Simulation summary

With TM, we obtain for SnGe2Si3C2 (space group Cm) (remark: doubtful: it includes the strain energy of another functional's geometry) an energy of mixing from Ge3Si3C2 and Sn3Si3C2 in the Pmm2 structure of 45.93 meV/atom.